Computed values

formula, symmetry, case, functional, computed electronic band gap [eV], lab value
PbSi5N8, R-3m, (0001) in-plane biaxial strain of +1.5%, GGA-PBE, 0.99, -
Al2O3, R3m, "+1.5% (0001) biaxial strain, out-of-plane dimension fixed", HSE06@PBE, 5.71, unstrained Al2O3 (phase not stated): band gap 8.7 eV (approximate value)
Ti2Nb3CrN6, P3m1, -, HSEsol, 0.00, -
2H-CuAlO2, -, -4.5% uniaxial strain parallel to [0001], HSE, 3.80, -
ZrSi5N8, I-4, on the lattice of GeSi5N8, PBE0@PBE, 5.60, -
trigonal Se, P3221, +1.6% biaxial strain in the (0001) plane, HSE06@PBE, 1.18, "unstrained Se (grey (trigonal), P3121): band gap 1.8 eV"
GaAlN2, P3m1, +2% uniaxial strain parallel to [1-100], PBEsol+D3, 2.51, -
BiSbIBr5, -, free-standing 2D crystal, HSE06@PBE, 3.19, -